DFT results

* adsorbed Cl atom on O-precovered Rh(111), O precoverage 9.9 × 10¹⁴ cm⁻², 1.01 nm² cell: rev-vdW-DF2 (remark: the layer rearranges into a higher form than its reference, and a lower one may exist; the search may have missed a lower arrangement of the layer) nearest surface Rh distance from adsorbate Cl 2.27 Å